DFT results

Task: estimate the N12 result for a neutral As-on-Ir antisite (site 2 of 3) in La2Ir4CuAs3 in P-4m2 (40-atom cell).
Answer: density of electronic states g(E) within roughly 0.4 eV on either side of the Fermi level 0.484 states/eV per atom

Task: estimate the hybrid DFT (HSE06) result for ordered ZrTe0.5Se0.5 in Amm2.
Answer: polycrystalline shear wave velocity 3.076 km s⁻¹ and θD^el 364.6 K

Task: estimate the DFT-PBEsol result for a (110)-oriented BaGaTaO5 surface in C2/c (10.7 Å slab).
Answer: electron affinity χ 1.9 eV

Task: estimate the DD-RSH-CAM result for ordered Mg0.25Cd0.75S0.5Se0.5 in Amm2.
Answer: theoretical largest gap near EF 2.709 eV and theoretical gap between the highest occupied and lowest unoccupied levels 2.709 eV

Task: estimate the ωB97X result for La substituting for Lu in Lu2Sn2O7 in Fd-3m (1 in 8).
Answer: theoretical largest gap near EF 9.549 eV and theoretical gap between the highest occupied and lowest unoccupied levels 9.549 eV

Task: estimate the TM result for a neutral O vacancy (site 4 of 6) in Sc3ZrO6 in P21/m (40-atom cell, from the pure elements) (remark: doubtful: it includes the strain energy of another functional's geometry).
Answer: ΔEf 6.1 eV

Task: estimate the hybrid DFT (HSE06) result for ordered In0.2Al0.8Sb in I-4 (remark: doubtful).
Answer: electron band mass 0.28 m_0

Q: What does DFT (r2SCAN) give for a (11-20)-oriented Ti4InBiN2 surface in P-6m2 (8.0 Å slab)?
A: The avg. NN distance rNN is 2.252 angstrom, the z_max − z_min of the slab's atomic positions is 7.798 angstrom and the shortest interatomic distance is 1.976 angstrom.